Computed values

We ran r2SCAN+rVV10 with HSE06 band edges on Ni at the Mg position in ZnCd₂MgSe₄ (No. 82) (in the growth that favours it most) and found that its charge-state +2 formation energy (EF at the VB maximum) is 0.80 eV, its charge-state +1 formation energy (EF at the VB maximum) is 0.11 eV, its charge-state 0 formation energy (EF at the VB maximum) is 0.54 eV, its charge-state -1 formation energy (EF at the VB maximum) is 2.57 eV and its charge-state -2 formation energy (EF at the VB maximum) is 5.79 eV.